Simulation summary

The (10-10) face of Ga$_3$RhSc$_3$Si$_2$ (P-62m, no. 189) (5.7 Å film) was studied in HSE12, where its calculated band gap equals 0.0 eV.